Computed values

Q: What does r2SCAN+rVV10 give for a C atom (bonded to O and 2 C, and to O of the surface) of intact adsorbed hexafluoroacetylacetone (enol) on bare monoclinic HfO2(-111) (coverage 0.76 per nm²) (remark: at best metastable, as a reacted form is lower)?
A: The C-O bond distance is 1.47 Å, the lower end of the C–C bond-length range is 1.49 Å, the longest C–C bond is 1.55 Å, the interatomic distance of the C-O bond (adsorbate to substrate) is 1.37 Å and the Δz above the uppermost heavy atom of the adsorbate-free surface is 1.4 Å.

Task: estimate the PBEsol at r2SCAN's lattice result for an interstitial C atom in quartz (SiO2) (No. 154) (charge state -1, C1 symmetry).
Answer: C-O bond distance at the defect site 1.337 Å